Calculated properties

Q: What does rev-vdW-DF2 give for C_Si in NiSi(111) (Ni/Si-terminated, site depth 4.9 Å) (indexed with b < a < c) (remark: this method missed its lab check on pure metals)?
A: The substitution energy (C taken from gaseous CH4 minus 2 H2, Si returned to solid Si) is 4.21 eV.

Q: What does HSE06-D3(BJ)//r2SCAN+rVV10 give for the etch step (*Si)GeCl3 + H(g) → *Si• + GeHCl3(g) (H• breaking the last Ge-Si back bond, from the Ge side) on Si(111) with every top Si atom bearing a single H (1.15 nm^2 surface supercell) (remark: not checked against measurements)?
A: The adsorption energy before reaction (negative if bound) is -0.01 eV and the reaction energy (from the separated reactants to the separated products) is -0.26 eV.

Task: estimate the scalar-relativistic Hartree-Fock result for the Ru + Bi system (two neutral atoms in free space) (lowest state found, referenced to the free atoms) (remark: not checked against measurements; lacks spin-orbit coupling, which matters here).
Answer: interaction energy (1.2 Å apart) 139.5 eV, interaction energy (1.3 Å apart) 94.00 eV, interaction energy (1.4 Å apart) 63.89 eV, interaction energy (1.5 Å apart) 43.19 eV, interaction energy (1.6 Å apart) 29.06 eV and interaction energy (1.8 Å apart) 12.99 eV

Q: What does r2SCAN+rVV10 with PBEsol's Born charges and ε∞ give for SrSnO3 in its perovskite form (space group Pnma, unstressed, pseudo-cubic axes ordered a ≤ b ≤ c, fixed-strain monodomain response at 0 K) (remark: not checked against measurements)?
A: The permittivity between fields of ±1 MV/cm (along a) is 16.3, the polarization induced by 1 MV/cm (along a) is 1.36 μC/cm² and the energy density stored at 1 MV/cm (along a) is 0.68 J/cm³.

Q: What does transition-state theory on ωB97M-V//PBE0-D3(BJ) give for the gas-phase reaction Zr(NEtMe)4 + H2S → Zr(NEtMe)3(SH) + HNEtMe (remark: not checked against measurements; the barrier from the reactants' complex may be much higher)?
A: The log10 of the rate per molecule in s⁻¹ under 100 Pa of the co-reactant (200 °C) is 0.7, the log10 of the rate per molecule in s⁻¹ under 100 Pa of the co-reactant (300 °C) is 0.9 and the log10 of the rate per molecule in s⁻¹ under 100 Pa of the co-reactant (400 °C) is 1.0.

Task: estimate the scalar-relativistic CCSD(T) result for the Fe + Br system (two neutral atoms in free space) (lowest state found, referenced to the free atoms) (remark: not checked against measurements).
Answer: interaction energy (1.5 Å apart) 8.785 eV and interaction energy (1.6 Å apart) 4.322 eV

Task: estimate the r2SCAN-D4//ωB97X-D3(BJ) result for dissociative electron attachment to gas-phase In(SH)2 producing In(SH)⁻ and SH (remark: not checked against measurements).
Answer: thermochemical threshold energy at 0 K 0.96 eV

Q: What does ωB97M-V//ωB97X-D3(BJ) give for the product complex of the gas-phase silylation Ru(acac)2(CO)2 + Si2H6 → Ru(SiH3)(acac)(CO)2 + SiH3OC(CH3)(CHC(CH3)(O)) (singlet; acac: acetylacetonate) (remark: not checked against measurements)?
A: The enthalpy at 298 K relative to the separated reactants is -76.7 kJ/mol.

Task: estimate the ωB97M(2)//PBE0-D3(BJ) result for the gas-phase reaction Co(acac)(CO)2 → Co(acac)(CO) + CO (acac: acetylacetonato) (remark: this method missed its lab check; a ground state's spin is unsure).
Answer: bond dissociation enthalpy at 298 K 106.4 kJ/mol

Q: What does ωB97M(2)//PBE0-D3(BJ) give for the gas-phase reaction cyclo[C(CCH)CHCHCHCHCH] → cyclo[C(CCH)CHCHCCHCH] + H (remark: not checked against measurements)?
A: The reaction enthalpy at 298 K is 476.5 kJ/mol.

Q: What does PBEsol ΔSCF on r2SCAN+rVV10 geometries give for a B atom (in B2H5; bonded to 3 H and B, and to 2 Rh of the surface; one of 2 alike) of reacted B2H6 (split into B2H5 (on Rh) and H (on Rh)) on bare (111)-oriented rhodium surface (θ = 1.01 nm⁻²) (remark: its lab check passed, but had no case like this; other products may be lower)?
A: The core-level B 1s binding energy (from the Fermi level, calibrated to one measured line) is 189.19 eV.

Task: estimate the r2SCAN-D4//ωB97X-D3(BJ) result for the electron-induced loss of a singly charged fluorine cation from gas-phase CHF2CF2CHF2 leaving neutral CHF2CF2CHF and 2 free electrons (parent molecule: 1,1,2,2,3,3-hexafluoropropane).
Answer: thermochemical threshold energy at 0 K 22.36 eV

Task: estimate the r2SCAN-D4//PBE0-D3(BJ) result for the gas-phase reaction NbBr5 → NbBr4 + Br (remark: not checked against measurements).
Answer: bond dissociation enthalpy at 298 K 229.9 kJ/mol

Q: What does LAK on r2SCAN geometries give for a Ga atom (bonded to 4 O; 3.43 Å from the defect) at an O vacancy holding one H (charge +1; as H on metal; the missing O was bonded to 3 In and 1 Ga; nearest metals Ga at 1.8 Å, In at 2.4 Å, In at 2.5 Å, In at 2.5 Å and Ga at 3.6 Å) in amorphous InGaZnO_x (In/Ga/Zn molar ratio 2/1/2) (remark: such values missed their lab check; a learned potential made the glass)?
A: The quadrupole coupling C_Q of ⁷¹Ga is 24.8 MHz.

Q: What does r2SCAN+rVV10 give for monoclinic (P21/c) Hf0.5Zr0.5O2 with Lu on 6.25% of the cation sites and compensating vacancies on 1.56% of the O sites (clamped to the polar phase's (001) plane at 0% biaxial strain, in its own lowest orientation, one quasi-random Hf15Zr15Lu2O63 cell)?
A: The volume per cation site is 34.65 Å³ and the mean in-plane stress (positive if tensile) is -0.8 GPa.

Q: What does PBEsol on r2SCAN geometries give for Si migration by the vacancy mechanism in ZrN in Fm-3m (on Zr's site, paired with a vacancy of Zr, rich limits set by the pure elements or spontaneous vacancies, ignoring other compounds) (remark: the same calculation in r2SCAN missed its lab check; diffusion in real samples may be far faster)?
A: The activation energy of diffusion with equilibrium vacancies (Zr-rich) is 6.79 eV and the activation energy of diffusion with equilibrium vacancies (N-rich) is 3.81 eV.

Task: estimate the r2SCAN+rVV10 result for wurtzite AlN with Ca on 8.33% of the cation sites and Ge on 8.33% of the cation sites (stress-free, one quasi-random Al40Ca4Ge4N48 cell).
Answer: static permittivity perpendicular to c (at fixed strain) 8.41 and static permittivity along c (at fixed strain) 9.89

Task: estimate the r2SCAN ΔSCF on r2SCAN+rVV10 geometries result for a surface Hf atom (bonded to 6 O and H; 1.6 Å below the adsorbate-free surface's top heavy atom) beside intact adsorbed SiHMe3 on hydroxylated monoclinic HfO2(-111), with 2.3 terminal OH and 2.3 bridging OH per nm² (coverage 0.76 per nm²) (remark: its lab check passed, but had no case like this; less sure for a transition metal in a compound).
Answer: core-level Hf 4f7/2 binding-energy shift (relative to the substrate's own line) 0.19 eV, initial-state part of the Hf 4f7/2 shift (relative to the substrate's own line) 0.14 eV and final-state (screening) part of the Hf 4f7/2 shift (relative to the substrate's own line) 0.05 eV

Task: estimate the harmonic transition-state theory on rev-vdW-DF2 result for the reaction Al(N(CH3)2)(iPr-amd)* → Al(N(CH3)2)* + iPr-amd* on Al-terminated θ-CuAl2(001) (iPr-amd: N,N'-diisopropylacetamidinate) (remark: this method missed its lab check on barriers; the surface itself rearranges; only an estimate, as no saddle converged).
Answer: log10 of the forward rate constant in s⁻¹ (200 °C) -1.0, log10 of the forward rate constant in s⁻¹ (300 °C) 1.2, log10 of the forward rate constant in s⁻¹ (400 °C) 2.8 and log10 of the backward rate constant in s⁻¹ (300 °C, per site at unit coverages) 3.0

Q: What does HSE06 + transition-state theory with a kT/h prefactor give for vacant O site near the boundary between Al2SiO5 and GaN(0001) (5.0 Å into the amorphous Al2SiO5 from interface 1, the Ga face, (0001), of GaN against Al2SiO5, total charge +1, reaction: H in the O vacancy → the vacancy + H on a nearby anion) (remark: one path at one site in one model; the products have a lower arrangement; not checked against measurements)?
A: The log10 of the zero-point-corrected reverse rate per second (at 125 °C) is 7.5 and the log10 of the zero-point-corrected reverse rate per second (at 400 °C) is 10.0.

Q: What does DD-PBE0 on HSE06 geometries give for a Fe-for-Ti substitution in rutile TiO2 (charge +1, spin 3/2, about C2v symmetry, nucleus: Ti with 6 O at 1.92 to 2.02 Å, 2.94 Å from the atom with the most spin, mean of 2 alike) (remark: not checked against measurements; this charge is never the stable one; the ground state is unsure)?
A: The quadrupole coupling eQVzz/h of ⁴⁷Ti is -19.5 MHz.

Q: What does binary-encounter-Bethe (BEB) theory on Hartree-Fock orbitals with an ωB97M-V threshold give for gaseous HfF4(PMe3) (name: tetrafluoro(trimethylphosphine)hafnium) (remark: not checked against measurements; Hartree-Fock's electronic state may differ from DFT's)?
A: The total electron-impact ionization cross section at 70 eV is 17.1 Å², the total electron-impact ionization cross section at 100 eV is 17.5 Å², the total electron-impact ionization cross section at 200 eV is 15.0 Å², the total electron-impact ionization cross section at 500 eV is 9.37 Å² and the total electron-impact ionization cross section at 1000 eV is 5.83 Å².

Task: estimate the r2SCAN-D4//PBE0-D3(BJ) result for the gas-phase reaction MoCpMe(CO)3 + NH3 → MoCp(NH2)(CO)3 + CH4 (remark: not checked against measurements; the barrier from the reactants' complex may be much higher).
Answer: activation enthalpy at 298 K (one step, from separated reactants) 207.6 kJ/mol

Q: What does ωB97M-V//r2SCAN+rVV10 give for the reaction [C4H10O3P]* + Mo(CO)6 → [C4H10O3P]Mo(CO)5* + CO at a full inhibitor layer of butylphosphonic acid (bound by BuPO3H2 + OH* → PC4H10O3* + H2O; 3.4 per nm²), less one molecule per cell, on amorphous SiO2 film surface with an areal OH density of 4.1/nm² (simulation cell cross-section 1.45 nm²) (remark: not checked against measurements; one patch of a glass that a learned potential made; the slab has a lower form)?
A: The reaction energy (from the separated reactants to the adsorbed products) is -0.22 eV.

Q: What does GGA-PBEsol give for wurtzite AlN doped with In (16.7% of all cation sites), with the dopants restricted to alternating c-planes (Al40In8N48 supercell, zero stress, monodomain) (remark: not checked against measurements)?
A: The piezoelectric constant e33 is 1.36 C/m², the piezoelectric constant e31 is -0.60 C/m², the piezoelectric constant e15 is -0.38 C/m² and the piezoelectric constant e31,f of a clamped film is -1.01 C/m².

Q: What does r2SCAN+rVV10 give for ferroelectric orthorhombic (Pca2_1) Hf0.5Zr0.5O2(001) sandwiched between CoAl(110) electrodes under short-circuit conditions (8 cation planes thick, ordered alloy, CsCl-type CoAl strained to fit the film, abrupt single-domain model, polarization counted from cubic fluorite, polarized from bottom to top, with one O moved from the film's outermost layer into the electrode at the top interface, one per 79 Å², neutral cell) (remark: not checked against measurements; the electrode is strained by up to 6.9%; an unfinished lab check has two electrodes in the wrong order)?
A: The energy to move that O into the electrode is 2.93 eV.

Q: What does PBE0-D3(BJ)//ωB97X-D3(BJ) give for the gas-phase dissociative electron attachment e⁻ + GaCl(OEt) → GaCl⁻ + OEt (remark: not checked against measurements; a structure keeps a stray imaginary mode)?
A: The thermochemical threshold energy at 0 K is 1.11 eV.

Task: estimate the HISS result for N on O's site in amorphous In-Ga oxide (In:Ga = 1:1) (at an O site originally bonded to Ga at 1.82 Å, Ga at 2.01 Å, In at 2.16 Å, In at 2.20 Å) (remark: a learned potential made the glass; not checked against measurements, and a related check on crystals missed; one site in one model; includes a lasting rearrangement of the glass).
Answer: transition level below conduction band (+1/-1) 0.45 eV and transition level above valence band (+1/-1) 3.11 eV

Q: What does HSE give for migration of the Ni interstitial in Ge (path: the lowest for long-range travel, charge 0) (remark: an unconfirmed saddle)?
A: The migration barrier is 0.32 eV.

Task: estimate the PBEsol + dilute-defect thermodynamics result for Ti on the Al site in TiAl2 in No. 65 (Wyckoff multiplicity 2, site symmetry mmm, lowest such form found, a < b) (remark: not checked against measurements).
Answer: effective (Arrhenius) formation energy at 300 °C (stoichiometric crystal) 1.11 eV, effective (Arrhenius) formation energy at 300 °C (0.2 at.% excess Al) 2.23 eV and effective (Arrhenius) formation energy at 300 °C (0.2 at.% excess Ti) -0.01 eV

Q: What does r2SCAN + Boltzmann transport with a constant mean free path give for Zr3O in No. 155 (relaxed using the r2SCAN functional) (remark: not checked against measurements)?
A: The transverse orbital magnetoresistance Δρ/ρ (averaged over three axes, with field times mean free path at 100 T nm) is 4.3 %, the transverse orbital magnetoresistance Δρ/ρ (averaged over three axes, with field times mean free path at 1000 T nm) is 96 %, the longitudinal orbital magnetoresistance Δρ/ρ (averaged over three axes, with field times mean free path at 100 T nm) is 1.8 % and the longitudinal orbital magnetoresistance Δρ/ρ (averaged over three axes, with field times mean free path at 1000 T nm) is 28 %.

Q: What does LAK on r2SCAN+rVV10 geometries give for 2H-phase MoSe2 (P63/mmc) with 12.5% substitution of Ta for Mo (dopant density 2.0×10²¹ cm⁻³) (bulk layered host at its undoped r2SCAN+rVV10 lattice constants, regularly spaced neutral dopants, without spin-orbit effects) (remark: the same calculation in HSE06 missed its lab check; the sampled k-points may miss some valleys)?
A: The optical effective mass (undoped host with as many holes in jellium) is 1.07 m_e and the unscreened plasma energy (undoped host with as many holes in jellium) is 1.61 eV.